Sc$_{6}$AsSe$_{5}$ (C2/m), (131) facet
functional: r2SCAN meta-GGA
surface energy: 0.6 J/m²

Ta$_{2}$VB$_{2}$ (P4/mbm), (301) facet
functional: r2SCAN meta-GGA
surface energy: 3.8 J/m²

Ac$_{2}$InGe$_{2}$ (P4/mbm), (221) facet
functional: DFT (PBEsol)
surface energy: 0.9 J/m²

K2GeH2 (P-1), (011) surface
functional: r2SCAN meta-GGA
surface energy: 0.2 J/m²

BaLaCu2O6 (Fm-3m), (100) surface
functional: r2SCAN meta-GGA
surface energy: 1.2 J/m²

AlSi2S (P-3m1), (0001) surface
functional: r2SCAN+D4
surface energy: 0.1 J/m²

AgGa$_{3}$ (Pm$\bar{3}$m), (210) facet
functional: r2SCAN meta-GGA
surface energy: 0.4 J/m²

NiZnAl$_{4}$ (R$\bar{3}$m), (10$\bar{1}$7) facet, NM calculation
functional: DFT (PBEsol)
surface energy: 1.3 J/m²

Cu$_{3}$AlGeS$_{5}$ (Cc), (150) facet
functional: r2SCAN meta-GGA
remark: may be polar
surface energy: 0.6 J/m²

Tl$_{2}$WO$_{3}$(TeO$_{3}$) (P2$_{1}$3), (211) facet
functional: r2SCAN meta-GGA
remark: perhaps lowered by a distortion
surface energy: 0.3 J/m²

ScGaS$_{3}$ (Cc), (110) facet
functional: r2SCAN meta-GGA
surface energy: 0.4 J/m²

alpha-NbO2 (I41/a), (100) surface
functional: r2SCAN meta-GGA
surface energy: 1.0 J/m²

Pb12Bi2Se15 (I4/m), (001) surface
functional: r2SCAN+rVV10
surface energy: 0.4 J/m²

HfZnAl$_{2}$ (P4/mmm), (100) facet
functional: r2SCAN meta-GGA
surface energy: 1.8 J/m²

MgZn3O4 (Pmn21), (110) surface
functional: r2SCAN meta-GGA
surface energy: 1.2 J/m²

Li$_{4}$Be$_{3}$B$_{3}$ (Im$\bar{3}$m), (411) facet
functional: r2SCAN meta-GGA
remark: perhaps lowered by a distortion
surface energy: 0.6 J/m²

ScGeSe$_{3}$ (R$\bar{3}$), (0001) facet
functional: r2SCAN+rVV10
surface energy: 0.1 J/m²

MgAl$_{3}$Si$_{5}$ (P$\bar{4}$3m), (110) facet
functional: r2SCAN meta-GGA
surface energy: 0.8 J/m²

PtSn$_{4}$ (Ccce), (010) facet
functional: r2SCAN meta-GGA
surface energy: 0.4 J/m²

AgBi$_{3}$ (R$\bar{3}$m), (10$\bar{1}$1) facet
functional: r2SCAN+rVV10
surface energy: 0.5 J/m²

Rb2MnZr3O2F12 (Imm2), (010) surface
functional: r2SCAN+U+rVV10
surface energy: 0.6 J/m²

BaPdO$_{3}$ (P6$_{3}$/mmc), (10$\bar{1}$0) facet
functional: r2SCAN+rVV10
surface energy: 1.0 J/m²

Mn$_{3}$Al$_{4}$Ge$_{2}$ (Fdd2), (310) facet
functional: r2SCAN meta-GGA
surface energy: 1.2 J/m²

NaGa$_{3}$N$_{3}$H (P3m1), (0001) facet
functional: r2SCAN meta-GGA
remark: may be polar
surface energy: 1.0 J/m²

RbInAs4 (C2), (11-2) surface
functional: r2SCAN+rVV10
remark: may be polar
surface energy: 0.4 J/m²

Tb$_{4}$Ti$_{3}$O$_{12}$ (P$\bar{1}$), ($\bar{1}$21) facet
functional: r2SCAN meta-GGA
surface energy: 1.2 J/m²

Ag$_{3}$PS$_{4}$ (Cm), (110) facet
functional: r2SCAN+rVV10
surface energy: 0.4 J/m²

HgCdTe2 (P-4m2), (001) surface
functional: r2SCAN+rVV10
surface energy: 0.2 J/m²

cinnabar HgTe, (11$\bar{2}$2) facet
functional: r2SCAN meta-GGA
surface energy: 0.2 J/m²

GdMnNiCu3 (Amm2), (010) surface
functional: r2SCAN meta-GGA
surface energy: 1.6 J/m²

CaLu$_{2}$O$_{4}$ (Fd$\bar{3}$m), (100) facet
functional: r2SCAN meta-GGA
surface energy: 1.2 J/m²

CaMnAlF$_{7}$ (P2/m), (011) facet
functional: r2SCAN+U
surface energy: 0.5 J/m²